formula, symmetry, case, method, remark, energy of formation [eV]
BiIn3Sb2Te9, P1, "neutral bismuth on the indium site (Bi_In) (site 1 of 3), 30-atom supercell, referenced to the pure elements", OFR2, doubtful: it includes the strain energy of another functional's geometry, 0.26
InGa6AlN8, P-4m2, "neutral In-on-Ga antisite (site 1 of 2), 32-atom cell, from the pure elements", PET-OMat-S (machine-learned potential), -, 1.42
Mg2AgGeTe4, I-42m, "neutral Ge vacancy, 32-atom cell, from the pure elements", r2SCAN+D3(BJ), -, 0.05
In3Sn3Y10, P-62m, "neutral indium vacancy (V_In), 32-atom supercell, referenced to the pure elements", PET-OMat-S (machine-learned potential), -, 2.34
Br2PtSe2, -, "neutral bromine vacancy (V_Br) in a sheet, 20-atom supercell, referenced to the pure elements", DFT-r2SCAN, -, 1.40
CaSiZn, P63/mmc, "neutral zinc on the calcium site (Zn_Ca), 24-atom supercell, referenced to the pure elements", DFT (LDA), -, 3.02
Cu3La4O4S4, Fmm2, "neutral lanthanum self-interstitial (La_i), 30-atom supercell, referenced to the pure elements", DFT-r2SCAN, -, -0.98
ordered Cd0.25Zn0.75S0.625Se0.375, P3m1, "neutral sulfur vacancy (V_S) (site 3 of 5), 48-atom supercell, referenced to the pure elements", DFT-PBEsol, -, 3.80
SrHgSn, Cmc21, "neutral Sr vacancy, 24-atom cell, from the pure elements", vdW-DF3-opt1, doubtful: it includes the strain energy of another functional's geometry, 2.52
ordered Ni2Ge0.5Si0.5, P4mm, "neutral nickel vacancy (V_Ni) (5-fold site), 24-atom supercell, referenced to the pure elements", TM, doubtful: it includes the strain energy of another functional's geometry, 1.31
ordered In0.5Ga0.5P0.25Sb0.75, Cm, "neutral indium vacancy (V_In) (site 3 of 4), 48-atom supercell, referenced to the pure elements", DFT-r2SCAN, doubtful, 1.83
Ir6TaW, P-6m2, "neutral iridium vacancy (V_Ir) (site 1 of 2), 24-atom supercell, referenced to the pure elements", SevenNet-l3i5 (machine-learned potential), -, 2.06
As2BeK4, R-3m, "neutral beryllium vacancy (V_Be), 49-atom supercell, referenced to the pure elements", SevenNet-l3i5 (machine-learned potential), -, 1.12
AgAuPt2Sc4, R-3m, "neutral platinum vacancy (V_Pt), 32-atom supercell, referenced to the pure elements", DFT (LDA), doubtful: it includes the strain energy of another functional's geometry, 3.37
Ag2Mg2Sn2Sr, R-3m, "neutral magnesium on the strontium site (Mg_Sr), 28-atom supercell, referenced to the pure elements", optB88-vdW, doubtful: it includes the strain energy of another functional's geometry, 2.12
Ba2ZnGa4Si3, P-4m2, "neutral Si vacancy (5-fold site), 30-atom cell, from the pure elements", vdW-DF2, doubtful: it includes the strain energy of another functional's geometry, 0.13
AgCu2Ni3Sn2, P-4m2, "neutral copper on the tin site (Cu_Sn), 32-atom supercell, referenced to the pure elements", r2SCAN+rVV10, -, 0.58
MoSnTe4, P-6m2, "neutral tellurium vacancy (V_Te) (next to 3 Mo), 24-atom supercell, referenced to the pure elements", DFT-HSE06, doubtful: it includes the strain energy of another functional's geometry, 3.43
Ag3CrS4, I-42m, "neutral sulfur vacancy (V_S), 32-atom supercell, referenced to the pure elements", DFT-PBEsol, -, 2.14
TaCo2Al5, I4/mmm, "neutral Co vacancy, 40-atom cell, from the pure elements", DFT-HSE06, doubtful: it includes the strain energy of another functional's geometry, 1.20
Mo5Ti2V, I4/mmm, "neutral molybdenum on the vanadium site (Mo_V), 32-atom supercell, referenced to the pure elements", DFT-r2SCAN, -, -0.18
Mg3CdSe4, P-43m, "neutral Se vacancy, 32-atom cell, from the pure elements", DFT-HSE06, doubtful: it includes the strain energy of another functional's geometry, 3.83
Cu2InPd, P4/mmm, "neutral indium vacancy (V_In), 32-atom supercell, referenced to the pure elements", DFT-r2SCAN, -, 1.59
Hf2InN, P63/mmc, "neutral hafnium on the indium site (Hf_In), 32-atom supercell, referenced to the pure elements", DFT-PBEsol, -, 0.85